Calculated properties

crystal  space group  system  theory  remark  result
Hf0.5Zr0.5O2:Sb (Pca2₁, 12.5% cation-site substitution, 3.12% of O sites vacant for charge balance)  -  σ = 0, Hf14Zr14Sb4O62 SQS (one configuration), lowest path found for P reversal of 32 f.u., no constraint on the path  r2SCAN+rVV10  -  volume per cation site (at the transition state) 34.26 Å³; theoretical band gap (at the transition state) 2.8 eV
amorphous InGaZnO4  -  Zn atom (neighbours O at 1.87, 1.91, 1.94 and 2.09 Å; nearest metal Zn at 3.07 Å; 3.91 Å from the defect) at interstitial H (charge 0; as H on metal; nearest metals Zn at 1.7 Å, Ga at 2.4 Å, In at 2.7 Å, Zn at 2.8 Å and Ga at 2.9 Å)  HSE06 on r2SCAN geometries  a learned potential made the glass; the structure isn't a minimum in HSE06; the isotropic part lacks core polarization; this form is never the stable one in HSE06  isotropic ⁶⁷Zn hyperfine coupling -3.1 MHz; principal ⁶⁷Zn hyperfine value (smallest in size) -0.8 MHz; principal ⁶⁷Zn hyperfine value (middle in size) -3.6 MHz; principal ⁶⁷Zn hyperfine value (largest in size) -4.8 MHz
dissociation of adsorbed HCOOH into adsorbed HCOO and H on CH3C-precovered Rh(111) (4.0 CH3C per nm²)  -  1.01 nm² surface supercell  r2SCAN+rVV10//rev-vdW-DF2  not checked against measurements; the slab's lower magnetic state isn't used  reaction energy (each species adsorbed separately) -0.80 eV
reaction NiCl* → Ni* + Cl* on Al/Ni-terminated NiAl(110) precovered with 7.5 Al(CH3) per nm²  -  0.94 nm² surface supercell  r2SCAN+rVV10//rev-vdW-DF2  the same calculation in rev-vdW-DF2 missed its lab check on clean surfaces' barriers; the barrier may be too high, as the path starts above the reactants' lowest state; the layer rearranges into a higher form than its reference, and a lower one may exist; a reactant or product has no intact minimum  energy of the transition state less that on the clean surface, both relative to the gas 0.68 eV
a 3-layer stack of MoSe2 in AbA BcB AbA stacking  -  sites lettered from the bottom, anions in capitals, doped by two symmetric gates, carriers at 300 K, atoms held fixed, steps are vacuum above minus below, each extrapolated to the plane midway between the outermost atoms  LDA  the same calculation in r2SCAN+rVV10 missed its lab check  electrostatic potential step with 3×10¹³ electrons per cm² 0.0 mV
barium-doped Hf0.5Zr0.5O2, monoclinic P21/c polymorph, 3.12% cation-site substitution, 1.56% of O sites vacant as compensation  -  +1% biaxial strain relative to the polar phase's (001) plane, lowest-energy orientation for this phase, one Zr16Hf15BaO63 SQS cell  PBEsol  not checked against measurements  shortest edge of the pseudocubic cell 5.088 Å; middle edge of the pseudocubic cell 5.245 Å; longest edge of the pseudocubic cell 5.315 Å
slab model of the monoclinic Hf0.5Zr0.5O2 (001) surface (P21/c, free-standing, 8 cation layers)  -  interleaved Hf and Zr planes, each face modified by 2 replacement(s) of one O with 2 F per 27 Å² cell  r2SCAN+rVV10  not checked against measurements  mean bond length of F bound to 1 cation (at the face with the higher vacuum level) 1.89 Å; mean Bader charge of F bound to 1 cation (at the face with the higher vacuum level) -0.65 e; mean bond length of F bound to 2 cations (at the face with the higher vacuum level) 2.09 Å; mean Bader charge of F bound to 2 cations (at the face with the higher vacuum level) -0.74 e; mean bond length of O bound to 3 cations (at the face with the higher vacuum level) 2.10 Å; mean Bader charge of O bound to 3 cations (at the face with the higher vacuum level) -1.30 e
gas-phase reaction ScCp2(NEtMe) → ScCp2 + NEtMe  -  -  a collision-limit estimate on r2SCAN-D4//PBE0-D3(BJ)  not checked against measurements  log10 of an upper bound on the high-pressure rate constant in s⁻¹ (200 °C) -11.6; log10 of an upper bound on the high-pressure rate constant in s⁻¹ (300 °C) -6.0; log10 of an upper bound on the high-pressure rate constant in s⁻¹ (400 °C) -2.0
reaction Al(CH3)2BrCl* + TaBr4* → Ta(CH3)Br4* + Al(CH3)BrCl* on the Al-terminated Al3Ta(110) surface  -  -  RPBE//rev-vdW-DF2  only an estimate, as no saddle converged  activation barrier from the separately adsorbed reactants 2.44 eV
Nb at a Σ = 19 (116)[1-10] symmetric tilt GB in body-centred cubic Mo  -  0.61 nm² per solute atom  PBEsol  the same calculation in r2SCAN missed its lab check  segregation energy from a substitutional site in bulk Mo (negative if bound) (most stable site) -0.40 eV
amorphous In-Ga-Zn oxide (In:Ga:Zn = 2:1:3)  -  In atom (neighbours O at 2.04, 2.11, 2.12, 2.15 and 2.26 Å; nearest metal Ga at 2.93 Å; 4.78 Å from the defect) at an O vacancy (charge +1; the missing O was bonded to 2 In and 1 Zn; nearest metals In at 2.1 Å, In at 2.3 Å, Zn at 2.3 Å, In at 3.0 Å and In at 3.2 Å)  HSE06 on r2SCAN geometries  a learned potential made the glass; this form is never the stable one in HSE06  net s spin on the atom (in its PAW sphere) 0.005 electrons; net p spin on the atom (in its PAW sphere) 0.003 electrons; net d spin on the atom (in its PAW sphere) 0.000 electrons
Ag  Fm-3m  H_i migration, rate-limiting transition state for 3D diffusion, H adjacent to 3 Ag  r2SCAN  -  vibrational energy ħω of H in the fixed host (lower of two modes across the path) 142 meV; vibrational energy ħω of H in the fixed host (higher of two modes across the path) 142 meV
an isolated pair of neutral Sc and Y atoms  -  lowest electronic state found, spin-unrestricted  scalar-relativistic r2SCAN  -  net number of unpaired spins (2 Å apart) 0.00; net number of unpaired spins (2.2 Å apart) 4; net number of unpaired spins (2.4 Å apart) 4
the gas-phase oxidative addition Ir(hfac)(CO) + SiH4 → IrH(SiH3)(hfac)(CO)  -  hfac: hexafluoroacetylacetonate  PW6B95-D3(BJ)//ωB97X-D3(BJ)  the same calculation in ωB97M-V missed its lab check on transition metals' reaction enthalpies  reaction enthalpy at 298 K -242.1 kJ/mol
*CH2CO → *CHCO + *H over Ni(111)  -  -  rev-vdW-DF2  this method missed its lab check  activation barrier from the adsorbed reactant 0.43 eV; energy of the transition state relative to the gas-phase reactant -0.97 eV
gaseous SrH⁻  -  singlet, anion of: strontium monohydride  ωB97X-D3(BJ)  -  Sr-H distance 2.276 Å
the aqueous equilibrium [Si(C6H4O2)(OH)3]⁻ + C6H6O2 ⇌ [Si(C6H4O2)2(OH)]⁻ + 2 H2O  -  ligand, in any protonation state: catecholate  ωB97M-V/C-PCM//B3LYP-D4 with no outer waters  not checked against measurements, and ωB97M-V/SMD's mean absolute error on binding constants is 8.1 log units  log10 of the equilibrium constant at 25 °C 5.4
non-crystalline In–Ga–Zn oxide with [In]:[Ga]:[Zn] = 4:2:3  -  O atom (bonded to 2 In and 1 Ga; 3.41 Å from the defect) at an O vacancy holding one H (charge +1; as H on metal; the missing O was bonded to 2 In and 1 Ga; nearest metals Ga at 1.6 Å, In at 2.1 Å, In at 2.9 Å, In at 3.1 Å and Ga at 3.2 Å)  HSE06 on r2SCAN geometries  such values missed their lab check; a learned potential made the glass  quadrupole coupling C_Q of ¹⁷O 5.87 MHz
bare Ru(0001) versus amorphous Si3N4 with 4.3 F and 4.3 NH per nm²  -  initial uptake of tricarbonyl(trimethylenemethane)ruthenium after the inhibitor (dimethylamino)trimethylsilane (100 Pa; a layer with a one-molecule gap in each cell wherever it stays), 10 Pa precursor partial pressure  transition-state theory on rev-vdW-DF2//r2SCAN+rVV10 (no better than guessing on published processes)  this method missed its lab check on sticking probabilities; first steps on ideal surfaces, not a film's selectivity; one patch of a glass that a learned potential made; the slab has a lower form; this approach missed its lab check on selectivity; uptake on Ru(0001) may be too high; uptake on fluorinated Si3N4 may be too low  log10 of the uptake rate on Ru(0001) over that on fluorinated Si3N4 (150 °C) 15.9
OH-terminated amorphous Al2O3 (7.2 OH nm⁻²)  -  reaction O-H* + Mo(NMe2)4 → O-Mo(NMe2)3* + HNMe2 (Mo(NMe2)4 = tetrakis(dimethylamido)molybdenum) at a full inhibitor layer of bis(dimethylamino)dimethylsilane (bound by SiMe2(NMe2)2 + H* → SiC4H12N* + C2H7N; 1.8 per nm²), A = 1.11 nm², P = 10 Pa  transition-state theory on r2SCAN+rVV10  not checked against measurements; from a constrained structure, not a true saddle; one patch of a glass that a learned potential made; the slab has a lower form; with estimated vibrations  Arrhenius activation energy of the reaction from the adsorbed state (250 °C) 0.79 eV; log10 of the prefactor of the reaction from the adsorbed state in s⁻¹ (250 °C) 9.4; log10 of the rate constant of the reaction from the adsorbed state in s⁻¹ (250 °C) 1.8; log10 of the reaction probability per collision (250 °C) -12.0
Si(100)-(2×1):H with H–Si–Si–H dimers  -  surface Si atom (bonded to 3 Si, and to Co of the adsorbate; 0.2 Å below the adsorbate-free surface's top heavy atom; one of 2 alike) beside the adsorbed product of the step Si-H* + CoCp2 → Si-Co(C5H5)* + CpH, surface coverage 0.85 nm⁻²  r2SCAN ΔSCF on r2SCAN+rVV10 geometries  its lab check passed, but had no case like this; the product may have lower forms  core-level Si 2p3/2 binding energy (from the vacuum level of the adsorbate-free surface, calibrated to one measured line) 103.64 eV; core-level Si 2p3/2 binding-energy shift (relative to the substrate's own line) -0.21 eV; initial-state part of the Si 2p3/2 shift (relative to the substrate's own line) -0.06 eV; final-state (screening) part of the Si 2p3/2 shift (relative to the substrate's own line) -0.15 eV
OH adsorbed on the clean C54 TiSi2(001) surface  -  molecular adsorption, coverage 0.64 nm⁻²  optB88-vdW  not checked against measurements; the thin slab distorts; the surface is metastable, as it has a lower form  adsorption energy (negative if bound) -4.46 eV
SiC  P63mc  slip by 1/3[2-1-10] on (0001), in the shuffle set  LDA on r2SCAN geometries  not checked against measurements  unstable stacking fault energy (relaxed only along the normal) 3977 mJ/m²
W-doped SnO2 (P42/mnm, 4.17% of Sn sites substituted, 1.1×10²¹ cm⁻³)  -  neutral dopants arranged periodically, fixed undoped r2SCAN cell, without spin-orbit interaction  r2SCAN  not checked against measurements; dopant states pin the Fermi level, so the carrier count is an estimate  theoretical mean energy of the majority-spin W d level in the gap (above the valence band edge) 1.69 eV; theoretical bottom of the majority-spin W d level in the gap (above the valence band edge) 1.68 eV; theoretical top of the majority-spin W d level in the gap (above the valence band edge) 1.70 eV; filling of the majority-spin W d level in the gap 100 %; share on W of the majority-spin W d level in the gap 71 %
gas-phase ion-pair formation e⁻ + CuCp(NMe3) → CuCp⁻ + NMe3⁺ + e⁻  -  -  PBE0-D3(BJ)//ωB97X-D3(BJ)  not checked against measurements; a structure keeps a stray imaginary mode  thermochemical threshold energy at 0 K 8.23 eV
shorted metal-ferroelectric-metal structure of Pca2_1 Hf0.5Zr0.5O2(001) with Mo(110) as top and bottom electrodes  -  8 cation planes thick, ordered alloy, bcc Mo strained to fit the film, abrupt single-domain model, polarization counted from cubic fluorite, polarized from bottom to top, with one O moved from the film's outermost layer into the electrode at the bottom interface, one per 79 Å², neutral cell, planes counted from the interface that the polarization points away from  r2SCAN+rVV10  not checked against measurements; the moved atom left the layer that it was put in  density of states at the Fermi level in cation plane 7 0.0081 per eV per cation; density of states at the Fermi level in cation plane 8 0.15 per eV per cation
an isolated pair of neutral C and Pt atoms  -  lowest electronic state found, spin-unrestricted  scalar-relativistic r2SCAN  -  net number of unpaired spins (1.1 Å apart) 0.00; net number of unpaired spins (1.2 Å apart) 0.00; net number of unpaired spins (1.3 Å apart) 0.00; net number of unpaired spins (1.4 Å apart) 0.00; net number of unpaired spins (1.5 Å apart) 0.00
dissociative attachment of a free electron to NH2OH (gas phase, products H2NO⁻ and H)  -  parent molecule: hydroxylamine  CCSD(T)//ωB97X-D3(BJ)  not checked against measurements  thermochemical threshold energy at 0 K 3.05 eV
Si–Si bond rupture on H₂O attack in aqueous medium (silicon represented by the cluster SiH2(OH)–Si(SiH3)3)  -  adduct-free direct route in pure H₂O, 3 explicit waters in addition to the reactants  ωB97M-V/SMD//B3LYP-D4  this method missed its lab check; in ωB97M-V/SMD it lies below a neighboring minimum, so is no barrier from that side  Gibbs energy of the second transition state relative to the separated reactants (H transfer, 25 °C) 45.6 kJ/mol
short-circuited IrAl/BaTiO3/IrAl (001) heterostructure with Ir-terminated IrAl and with BaTiO3 in the tetragonal P4mm phase  -  abrupt interfaces, CsCl-type IrAl strained to match a single-domain, TiO2-terminated film of 17 cation planes  r2SCAN+rVV10  not checked against measurements; the electrode is strained by up to 6.2%; carriers spilled into the film in r2SCAN+rVV10, so barriers and fields reflect a pinned band edge, not the interface  out-of-plane electric field in the film (negative if it opposes the polarization) -1.7 MV/cm
removal of one neutral hydrogen atom from gaseous In(O)H⁻ to leave InO⁻  -  -  ωB97M-V//ωB97X-D3(BJ)  not checked against measurements  dissociation energy at 0 K 1.22 eV
non-crystalline In–Ga–Zn oxide with [In]:[Ga]:[Zn] = 2:1:1  -  O atom (bonded to 3 In; 3.83 Å from the defect) at interstitial H (charge -1; as H on metal; nearest metals In at 1.9 Å, In at 2.0 Å, Ga at 3.2 Å, Ga at 3.3 Å and In at 3.3 Å)  LAK on r2SCAN geometries  such values missed their lab check; a learned potential made the glass; usually not the lowest form at this charge  quadrupole coupling C_Q of ¹⁷O 2.96 MHz